DFT results

GW (G0W0@PBE) predicts that trigonal In3P2As in P3m1, No. 156 has a calculated smallest direct gap of 0.601 eV.